Computed values

## MgZnIn2F6 (Fm-3m)
HSE results
cell volume per atom: 14.1 Å^3/atom